DFT results

When the (011) VRu5Ir2 surface (Amm2) is calculated with r2SCAN, the surface energy is 3.06 J/m^2.